At the DFT-HSE06 level, a neutral Se-site vacancy (V(Se)) (next to 1 Cd, 1 Mg and 2 Zn) in MgCdZnSe₃ (Cm) (calculated in a cell of 36 atoms) shows a theoretical largest gap near EF of 2.378 eV and a theoretical HOMO-LUMO gap of 2.378 eV. At the DFT-HSE06 level, InGa3P3As (R3m) shows a theoretical largest gap near EF of 1.171 eV and a theoretical HOMO-LUMO gap of 1.171 eV. According to HSE06+D3(BJ), S substituting for Cl (site 1 of 3) in Zr2BrCl5 (Amm2) (1 in 20) has a theoretical largest gap near EF of 1.026 eV. According to HSE06+D3(BJ), InGa₂TeSe₂ (P3m1) has a theoretical largest gap near EF of 0.904 eV and a theoretical HOMO-LUMO gap of 0.904 eV.